At the r2SCAN+rVV10 level, the band of the Hf-Cl stretch of Cl bonded to Hf (the higher in wavenumber of 2 such; one mode per cell) at the reacting site after the step Ta-O-H* + HfCl4 → Ta-O-HfCl3* + HCl (earlier: TaCl5 binds at O-H and loses Cl as HCl, then H2O replaces the grafted group's Cl with OH, releasing HCl (four times)) on (101)-oriented alpha-cristobalite SiO2 with 4.9 Q3 Si-OH surface sites per nm² (slab model with a cell area of 1.6 nm²) (remark: the product may have lower forms) shows a mean bond distance of the stretching bonds of 2.318 Å and a longitudinal interatomic force constant (Cartesian IFC) of the bond of 14.8 eV/Å².
At the r2SCAN+rVV10 level, the band of the C-C stretch of CH3 bonded to C (mixed with the C-C stretch of CH2 bonded to C and Si; one mode per cell) at the reacting site after the step O-H* + Si(nPr)Cl3 → O-Si(nPr)Cl2* + HCl on hydroxylated α-Al2O3(0001) (15.3 bridging OH/nm²) (slab model with a cell area of 1.4 nm²) (remark: the product may have lower forms) shows a mean bond distance of the stretching bonds of 1.524 Å, a longitudinal interatomic force constant (Cartesian IFC) of the bond of 18.4 eV/Å² and a relative contribution of the named vibration to the band of 58 %.
At the r2SCAN+rVV10 level, the band of the symmetric Si-N stretch of NH bonded to two Si (mixed with the rock of CH3 bonded to Si; symmetric Si-C stretch of CH3 bonded to Si; one mode per cell) at the reacting site after the step N-H* + SiMe3Cl → N-SiMe2Cl* + CH4 on β-Si3N4(0001) with 6.0 NH2 and 6.0 NH per nm² (1.5 nm² cell) (remark: the product may have lower forms) shows a mean bond distance of the stretching bonds of 1.713 Å and a longitudinal interatomic force constant (Cartesian IFC) of the bond of 20.0 eV/Å².
According to rev-vdW-DF2, the band of the C-H stretch of CH2 bonded to C and N (the lower in wavenumber of 2 such; 3 modes per cell) at the reacting site after the step N-H* + Hf(NEtMe)4 → N-Hf(NEtMe)3* + HNEtMe on dimerized Si(100)-(2×1) slab with one Si–NH2 and one Si–H bond per dimer (all Si–NH2 on the same side of the row) (slab model with a cell area of 1.2 nm²) (remark: the product may have lower forms) has a mean bond distance of the stretching bonds of 1.116 Å.
According to rev-vdW-DF2, the band of the Si-O stretch of OH bonded to Si (the lower in wavenumber of 2 such; 6 modes per cell) at the reacting site before the step O-H* + Hf(NMe2)4 → O-Hf(NMe2)3* + HNMe2 on 4H-SiC(0001), with one OH on each top Si atom (1.0 nm² cell) (remark: an idealized termination) has a mean bond distance of the stretching bonds of 1.670 Å.
According to rev-vdW-DF2, the band of the Si-H stretch of SiH2 bonded to two O (the lower in wavenumber of 2 such; one mode per cell) at the reacting site after the step O-H* + O-SiH2(NEt2)* → (O)2SiH2* + HNEt2 (earlier: SiH2(NEt2)2 binds at O-H and loses NEt2 as HNEt2) on amorphous InGaZnO4 surface carrying 6.9 × 10¹⁴ OH/cm² (slab model with a cell area of 1.2 nm²) (remark: one small patch, and a learned potential made the glass; the product may have lower forms) has a mean bond distance of the stretching bonds of 1.510 Å.